DFT results

| crystal | space group | method | remark | effective mass of electrons [mₑ] |
|---|---|---|---|---|
| ordered GaP0.2As0.8 | No. 119 | SCAN | - | 0.05 |
| ordered Mg0.4Hg0.2Zn0.4Se | No. 119 | r2SCAN+D4+SOC | - | 0.15 |
| NaRbSeO4 | I-4 | MS-B86bl | - | 0.71 |
| Mg2LaTaSe6 | No. 148 | optB86b-vdW | doubtful | 0.44 |